Computed values

Crystal & System & Functional & Remark & Result \\
\hline
amorphous Ga-Zn-O with Ga:Zn = 5:1 & Ga atom (with a share of the trapped electrons; neighbours O at 1.78, 1.96 and 2.01 Å; nearest metal Ga at 2.38 Å; 3.2 Å from the defect) at interstitial H (charge -1; as a hydroxyl; nearest metals Ga at 2.4 Å, Ga at 2.5 Å, Ga at 2.9 Å, Ga at 3.0 Å and Ga at 3.2 Å) & r2SCAN meta-GGA & such values missed their lab check; a learned potential made the glass; metals trap two of the electrons; includes a lasting rearrangement of the glass & gallium-71 quadrupolar coupling C_Q -41.3 MHz; ηQ 0.32 \\
amorphous In-Ga-O with In:Ga = 2:1 & Ga atom (bonded to 4 O; 2.47 Å from the defect) at an O vacancy (charge +2; the missing O was bonded to 3 In and 1 Ga; nearest metals In at 2.4 Å, Ga at 2.5 Å, In at 2.5 Å, In at 2.6 Å and Ga at 3.3 Å) & r2SCAN meta-GGA & such values missed their lab check; a learned potential made the glass; includes a lasting rearrangement of the glass; the sign means little, as η is near 1 & gallium-71 quadrupolar coupling C_Q 14.8 MHz; ηQ 0.96 \\
amorphous Ga-Zn-O with Ga:Zn = 1:5 & Ga atom (neighbours O at 1.83, 1.83 and 1.85 Å; H at 1.61 Å; nearest metal Zn at 2.89 Å; 1.61 Å from the defect) at an O vacancy holding two H (charge +2; as one H on metal and a hydroxyl; the missing O was bonded to 1 Ga and 3 Zn; nearest metals Ga at 1.8 Å, Zn at 1.9 Å, Zn at 2.5 Å, Ga at 3.2 Å and Zn at 3.2 Å) & r2SCAN meta-GGA & such values missed their lab check; a learned potential made the glass; the sign means little, as η is near 1 & gallium-71 quadrupolar coupling C_Q 13.5 MHz; ηQ 0.88 \\
amorphous Ga-Zn oxide (Ga:Zn = 2:1) & Ga atom (bonded to 4 O at 1.82 to 1.92 Å), defect-free, quenched sample 3 & HSE06 on r2SCAN geometries & such values missed their lab check; a learned potential made the glass & gallium-71 quadrupolar coupling C_Q 22.1 MHz \\
amorphous mixed oxide of indium, gallium and zinc in the atomic proportions 2:3:1 & Ga atom (bonded to 5 O; to 4 O without the defect; 3.69 Å from the defect) at an O vacancy with one H 2.9 Å away (charge -1; as H on metal; the missing O was bonded to 2 In and 2 Ga; the metals nearest to the vacant site are Zn at 0.9 Å, In at 2.2 Å, In at 2.4 Å, Ga at 2.6 Å and Zn at 3.4 Å) & LAK on r2SCAN geometries & such values missed their lab check; a learned potential made the glass; metals trap two of the electrons, and in HSE06 such forms are almost never as stable as charge +1 & gallium-71 quadrupolar coupling C_Q -25.3 MHz \\
amorphous In-Ga-O with In:Ga = 1:1 & Ga atom (bonded to 4 O at 1.85 to 1.90 Å), no defects, quench #6 & r2SCAN meta-GGA & such values missed their lab check; a learned potential made the glass & gallium-71 quadrupolar coupling C_Q -14.5 MHz; ηQ 0.71 \\
amorphous mixed oxide of indium, gallium and zinc in the atomic proportions 1:2:1 & Ga atom (bonded to 4 O; 3.87 Å from the defect) at interstitial H (charge -1; as H on metal; nearest metals Ga at 1.6 Å, Zn at 2.1 Å, In at 2.8 Å, Zn at 3.0 Å and Zn at 3.2 Å) & HSE06 on r2SCAN geometries & such values missed their lab check; a learned potential made the glass; usually not the lowest form at this charge & gallium-71 quadrupolar coupling C_Q 20.9 MHz \\
amorphous In-Ga-O with In:Ga = 1:2 & Ga atom (bonded to 4 O at 1.83 to 1.88 Å) (the higher in coupling of 2 such), no defects, quench #5 & HSE06 on r2SCAN geometries & such values missed their lab check; a learned potential made the glass & gallium-71 quadrupolar coupling C_Q 11.7 MHz \\
Ga2O3 with an amorphous structure & Ga atom (bonded to 4 O; 3.90 Å from the defect) at an O vacancy holding two H (charge +2; as one H on metal and a hydroxyl; the missing O was bonded to 3 Ga; nearest metals Ga at 1.8 Å, Ga at 1.9 Å, Ga at 2.3 Å, Ga at 3.0 Å and Ga at 3.7 Å) & LAK on r2SCAN geometries & such values missed their lab check; a learned potential made the glass & gallium-71 quadrupolar coupling C_Q 19.7 MHz \\
amorphous In-Ga oxide (In:Ga = 3:1) & Ga atom (bonded to 5 O; to 6 O without the defect; 2.10 Å from the defect) at an O vacancy (charge 0; the missing O was bonded to 3 In and 1 Ga; nearest metals In at 1.8 Å, In at 2.0 Å, Ga at 2.1 Å, In at 2.7 Å and Ga at 3.7 Å) & HSE06 on r2SCAN geometries & such values missed their lab check; a learned potential made the glass; it may ionize in a larger cell & gallium-71 quadrupolar coupling C_Q 13.8 MHz \\
amorphous mixed oxide of indium, gallium and zinc in the atomic proportions 1:3:2 & Ga atom (bonded to 4 O; 3.36 Å from the defect) at an O vacancy holding one H (charge -1; as H on metal; the missing O was bonded to 2 Ga and 1 Zn; nearest metals Ga at 1.5 Å, Ga at 1.6 Å, Zn at 2.0 Å, Ga at 3.5 Å and Zn at 3.5 Å) & LAK on r2SCAN geometries & such values missed their lab check; a learned potential made the glass; metals trap two of the electrons, and in HSE06 such forms are almost never as stable as charge +1 & gallium-71 quadrupolar coupling C_Q -20.7 MHz \\
amorphous mixed oxide of indium, gallium and zinc in the atomic proportions 1:3:6 & Ga atom (bonded to 4 O; 3.28 Å from the defect) at an O vacancy holding one H (charge -1; as H on metal; the missing O was bonded to 1 Ga and 3 Zn; nearest metals Zn at 1.5 Å, Ga at 1.7 Å, Zn at 2.0 Å, Zn at 2.3 Å and Ga at 3.5 Å) & LAK on r2SCAN geometries & such values missed their lab check; a learned potential made the glass; metals trap two of the electrons, and in HSE06 such forms are almost never as stable as charge +1 & gallium-71 quadrupolar coupling C_Q -12.6 MHz \\